DFT results

| crystal | system | method | remark | Arrhenius activation energy at 250 °C, relative to the adsorbed state [eV] | log10 of the prefactor of the reaction from the adsorbed state in s⁻¹ at 250 °C | log10 k_fwd (k_fwd in s⁻¹, adsorbed reactant) at 250 °C | log10 of the back-reaction rate constant in s⁻¹ at 250 °C | log10 of the probability of reaction per gas-surface collision at 250 °C |
|---|---|---|---|---|---|---|---|---|
| amorphous SiO2 surface bearing 4.1 OH groups per nm² | reaction O-H* + HfI4 → O-HfI3* + HI at a full inhibitor layer of trimethoxy(propyl)silane (bound by Si(nPr)(OMe)3 + H* → SiC5H13O2* + CH4O; 2.8 per nm²), 1.45 nm² cell, gas at 10 Pa | transition-state theory on r2SCAN+rVV10 | not checked against measurements; one patch of a glass that a learned potential made; the slab has a lower form; with estimated vibrations | 1.68 | 13.0 | -3.2 | 12.5 | -17.2 |